First-principles data

Q: What does r2SCAN ΔSCF give for an In atom (with a share of the trapped electrons; neighbours O at 2.12, 2.16, 2.19 and 2.48 Å; nearest metal Zn at 2.58 Å; 1.81 Å from the defect) at an O vacancy (charge 0; the missing O was bonded to 3 In and 1 Zn; nearest metals In at 1.8 Å, Zn at 1.8 Å, In at 2.2 Å, In at 2.9 Å and Zn at 3.7 Å) in amorphous In-Ga-Zn-O (In:Ga:Zn = 1:1:2) (remark: not checked against measurements; a learned potential made the glass)?
A: The core-level In 3d binding-energy shift (relative to its element's mean in the defect-free film) is -0.14 eV.